First-principles data

Ru(0001) (clean surface), tetrakis(dimethylamido)hafnium adsorbed on a full inhibitor layer of pentanenitrile (bound by BuCN → C5H8N* + ½ H2; 2.5 per nm²), less one molecule per cell,, 1.57 nm² supercell, gas pressure 10 Pa
functional: transition-state theory on r2SCAN+rVV10
remark: not checked against measurements; with estimated vibrations
log10 of the equilibrium fractional coverage by the intact molecule, ignoring reactions (250 °C): 0.0

amorphous HfO2 with 6.7 OH per nm², MoO2Cl2 adsorbed on a full inhibitor layer of bis(dimethylamino)dimethylsilane (bound by SiMe2(NMe2)2 + H* → SiC4H12N* + C2H7N; 1.7 per nm²), 1.19 nm² cell, gas at 10 Pa
functional: transition-state theory on r2SCAN+rVV10
remark: not checked against measurements; one patch of a glass that a learned potential made; with estimated vibrations
log10 of the equilibrium fractional coverage by the intact molecule, ignoring reactions (400 °C): -1.6

W(110) (clean surface), WF6 adsorbed on a full inhibitor layer of acetylacetone (enol) (bound by Hacac → C5H7O2* + ½ H2; 2.7 per nm²), less one molecule per cell,, 1.48 nm² supercell, gas pressure 10 Pa
functional: transition-state theory on r2SCAN+rVV10
remark: not checked against measurements; with estimated vibrations
log10 of the equilibrium fractional coverage by the intact molecule, ignoring reactions (400 °C): 0.0

bare TiN(100) slab, bis(ethylcyclopentadienyl)ruthenium adsorbed on a full inhibitor layer of 2,2,6,6-tetramethyl-3,5-heptanedione (enol) (bound by Hthd → C11H19O2* + ½ H2; 1.7 per nm²), less one molecule per cell,, 1.78 nm² supercell, gas pressure 10 Pa
functional: transition-state theory on optB88-vdW//r2SCAN+rVV10
remark: not checked against measurements; with estimated vibrations
log10 of the equilibrium fractional coverage by the intact molecule, ignoring reactions (250 °C): -0.4

Cu(111) (clean surface), (cyclopentadienyl)trimethoxohafnium adsorbed on a full inhibitor layer of butanethiol (bound by BuSH → C4H9S* + ½ H2; 6.1 per nm²), less one molecule per cell,, 1.48 nm² supercell, gas pressure 10 Pa
functional: transition-state theory on optB88-vdW//r2SCAN+rVV10
remark: not checked against measurements; with estimated vibrations
log10 of the equilibrium fractional coverage by the intact molecule, ignoring reactions (250 °C): -5.2

SiOCH model surface of methylated a-SiO$_{2}$ (2.8 Si-CH$_{3}$/nm², 1.4 OH/nm²), tricarbonyl(trimethylenemethane)ruthenium adsorbed on a full inhibitor layer of (tert-butyl)(dimethylamino)dimethylsilane (bound by SiMe2(tBu)(NMe2) + H* → SiC6H15* + C2H7N; 0.7 per nm²), 1.45 nm² supercell, gas pressure 10 Pa
functional: transition-state theory on optB88-vdW//r2SCAN+rVV10
remark: not checked against measurements; one patch of a glass that a learned potential made; the slab may have a lower form; with estimated vibrations
log10 of the equilibrium fractional coverage by the intact molecule, ignoring reactions (250 °C): -7.1

hydroxylated monoclinic ZrO$_{2}$(-111) facet bearing 4.5 bridging OH groups per square nanometer, tetrakis(dimethylamido)zirconium adsorbed on a full inhibitor layer of acetylacetone (enol) (bound by Hacac + OH* → C5H7O2* + H2O; 3.0 per nm²), 1.33 nm² supercell, gas pressure 10 Pa
functional: transition-state theory on HSE06-D3(BJ)//r2SCAN+rVV10
remark: not checked against measurements; with estimated vibrations
log10 of the equilibrium fractional coverage by the intact molecule, ignoring reactions (250 °C): -9.2

OH-terminated disordered RuO$_{2}$ layer on Ru(0001) at 3.8 OH/nm², modelling native ruthenium oxide, bis(ethylcyclopentadienyl)ruthenium adsorbed on a full inhibitor layer of butanethiol (bound by BuSH + OH* → C4H9S* + H2O; 3.8 per nm²), less one molecule per cell,, 1.57 nm² supercell, gas pressure 10 Pa
functional: transition-state theory on optB88-vdW//r2SCAN+rVV10
remark: not checked against measurements; its electronic state is in doubt; one patch of a glass that a learned potential made; the reference layer relaxed to a lower form; with estimated vibrations
log10 of the equilibrium fractional coverage by the intact molecule, ignoring reactions (250 °C): -4.1

Mo(110) (clean surface), MoO2Cl2 adsorbed on a full inhibitor layer of benzoic acid (bound by PhCOOH → C7H5O2* + ½ H2; 2.0 per nm²), 1.54 nm² supercell, gas pressure 10 Pa
functional: transition-state theory on optB88-vdW//r2SCAN+rVV10
remark: not checked against measurements; with estimated vibrations
log10 of the equilibrium fractional coverage by the intact molecule, ignoring reactions (400 °C): -0.7

β-Si3N4(0001) with 6.0 OH and 6.0 NH per nm², carrying the product of O-H* + Ru(cymene)(chd) → O-Ru(cymene)(chd·H)*, H2 adsorbed, 1.50 nm² cell, gas at 10 Pa
functional: transition-state theory on rev-vdW-DF2//r2SCAN+rVV10
remark: not checked against measurements; the slab has a lower form
log10 of the equilibrium fractional coverage by the intact molecule, ignoring reactions (250 °C): -8.0

uncovered cubic TaN(100) in a distorted form, pentakis(dimethylamido)tantalum adsorbed on a full inhibitor layer of acetic acid (bound by AcOH → C2H3O2* + ½ H2; 5.2 per nm²), less one molecule per cell,, 1.54 nm² supercell, gas pressure 10 Pa
functional: transition-state theory on r2SCAN+rVV10
remark: not checked against measurements; the ideal slab's distortion is peculiar to this cell; with estimated vibrations
log10 of the equilibrium fractional coverage by the intact molecule, ignoring reactions (250 °C): -5.0